Calculated properties

## AgGaSe2 [P-4m2]
LDA results
computed electronic band gap: 0.00 eV
lab value: AgGaSe2 (I-42d): band gap = 1.83 eV (direct)

## HfSe [P63/mmc]
HSE06 results
computed electronic band gap: 0.00 eV

## AgGa2Pt2 [P-3m1]
HISS results
computed electronic band gap: 0.00 eV

## LaAgSi2 [Cmcm]
HSE12s results
computed electronic band gap: 0.00 eV